{"formula": "Al3Ru4W", "sg": "I4/mmm, no. 139", "xc": "GGA-PBEsol", "bulk modulus [GPa]": 252}